DFT results

We ran DFT-r2SCAN on a random alloy of Ti2Ga0.25Ge0.75C (P63/mmc) and found that its energy of formation is -0.89 eV/atom.

When the (101) surface of SrPt2Sb2 (P4/nmm) (ending in half a plane of Sr over half a plane of Sr and PtSb) is calculated with DFT-r2SCAN, the work function is 2.94 eV.

When a tetragonal CsTiF4(100) slab (P4/nmm) (top layer CsF, then F, from the bulk band edges) is calculated with DFT-HSE06, the ionization energy is 3.59 eV.

We ran r2SCAN+rVV10 on a triclinic C28H22CuN8O6(010) slab (P-1) (top layer H, then O (out of CHO), H, half a layer of H, H, 2 N, C, CH (out of CHO) and O) and found that its outer atoms move out from slab middle (H) is 0.03 Å.

When the point defect Va_Pr in triclinic NaPr(SeO4)2 (P-1) is calculated with r2SCAN with HSE06 band edges, the unpaired electrons outside 4f shells (charge +3) is 0.00, the unpaired electrons outside 4f shells (charge +1) is 0.00, the unpaired electrons outside 4f shells (charge 0) is 1, the unpaired electrons outside 4f shells (charge -2) is 1 and the unpaired electrons outside 4f shells (charge -3) is 0.00.

When the point defect Va_Li in rhombohedral LiTaF6 (R-3) (in the growth limit that most favours this defect) is calculated with r2SCAN with HSE06 band edges, the formation energy with Fermi level in mid gap is -0.16 eV.

We ran DFT-r2SCAN on the (01-12) surface of delafossite AgScO2 (R-3m) (ending in O over AgSc, from the bulk band edges) and found that its electron affinity is 3.04 eV.

When an orthorhombic La2Rh3Al9(110) slab (Cmcm) (top layer Al, then LaRh2Al5) is calculated with DFT-r2SCAN, the surface energy is 1.56 J/m2.

We ran r2SCAN with HSE06 band edges on the point defect O_i in orthorhombic ZnSeO3 (Pnma) (in the growth limit that most favours this defect) (remark: further charges may be stable) and found that its formation energy with Fermi level in mid gap is 2.69 eV.

We ran DFT-r2SCAN on the neutral point defect Va_Nb in orthorhombic NbRuB (Pmma) (4i site at (0.04, 0, 0.78), Nb-rich conditions) and found that its unrelaxed formation energy is 3.44 eV and its change of net moment is 0.0 μB.

We ran DFT-r2SCAN on a monoclinic CsTbP4O12(001) slab (P21) (top layer O (out of 3 O), then P, 2 O (out of 3 O) and CsO, from the bulk band edges) (remark: 4f levels left out) and found that its electron affinity is 2.34 eV.

We ran DFT-r2SCAN on the neutral point defect Va_O in monoclinic BiGa2Al(BO3)4 (C2) (O-rich growth conditions, 4c site at fractional coordinates (0.09, 0.88, 0.37)) and found that its defect formation energy is 5.66 eV.

When the neutral point defect Va_As in enargite Cu3AsS4 (μ_As at the As-rich limit) is calculated with DFT-r2SCAN, the defect formation energy is 2.60 eV.

We ran r2SCAN with HSE06 band edges on the point defect N_O in triclinic BiZn2VO6 (P-1) (2i position, fractional coordinates 0.44, 0.62, 0.19) and found that its transition level above valence band (+1/0) is 0.65 eV, its transition level below conduction band (+1/0) is 3.40 eV, its transition level above valence band (0/-1) is 1.27 eV and its transition level below conduction band (0/-1) is 2.78 eV.

We ran DFT-r2SCAN on the neutral point defect Va_Zn in columbite-type ZnV2O6 (μ_Zn at the Zn-rich limit) and found that its change of net moment is 0.0 μB.

When one silver and one bismuth atom with their lattice sites swapped in tetragonal AgBiMo4O14 (I4) (charge: 0) is calculated with DFT-r2SCAN, the energy to exchange two nearby atoms is 0.16 eV.

When In on Y's site in YMgInS4 (Imma) (in the growth that favours it most) is calculated with r2SCAN with HSE06 band edges, the formation energy with Fermi level at valence band top (charge +3) is -0.04 eV, the formation energy with Fermi level at valence band top (charge +2) is 0.76 eV, the formation energy with Fermi level at valence band top (charge +1) is -0.12 eV and the formation energy with Fermi level at valence band top (charge 0) is -0.03 eV.

When a tetragonal Y3Co4B4N3(103) slab (I4/mmm) (top layer Y, then Co) is calculated with DFT-r2SCAN, the work function is 3.45 eV.

We ran r2SCAN+rVV10 on the (112) surface of BaTe2 (I4/mcm) (ending in Te over Ba2Te2, from the bulk band edges) and found that its electron affinity is 3.23 eV.

When Ba vacancy in Ba4In2Te2Se5 (P4/mbm) (site 4g at 0.15 0.66 0) is calculated with r2SCAN+rVV10 with HSE06 band edges (remark: further charges may be stable), the unpaired electrons (charge 0) is 0.00, the unpaired electrons (charge -1) is 1 and the unpaired electrons (charge -2) is 0.00.

In experiments on SiC (4H, P63mc), the defect level below the conduction band is 127 meV (for As, donor, cubic site). We ran r2SCAN with HSE06 band edges on the point defect As_C in 3C-SiC (remark: further charges may be stable) and found that its transition level below conduction band (+1/0) is 0.04 eV.

When a triclinic BaMo(BO3)2(100) slab (P-1) (top layer half a layer of O, then B, O, half a layer of O and BaMo, from the bulk band edges) is calculated with r2SCAN+U, the ionization energy is 6.13 eV.

We ran r2SCAN with HSE06 band edges on Ge on Ga's site in SrGa2Ge2O8 (P21/c) (site 4e at 0.07 0.69 0.05, in the growth that favours it most) and found that its formation energy with Fermi level at valence band top (charge +1) is -3.38 eV and its formation energy with Fermi level at valence band top (charge -1) is 5.60 eV.

When the point defect Si_i in akimotoite (MgSiO3) is calculated with r2SCAN with HSE06 band edges, the transition level above valence band (+1/0) is 6.37 eV, the transition level below conduction band (+1/0) is 1.77 eV, the transition level above valence band (0/-2) is 7.00 eV and the transition level below conduction band (0/-2) is 1.14 eV.